Computed values

compound & space group & theory & remark & direction-averaged hole mass m$_h$ (harmonic mean) [m_0] \\
\hline
La$_2$MoO$_6$ & I-42m, no. 121 & PBEsol+U & doubtful & 2.268 \\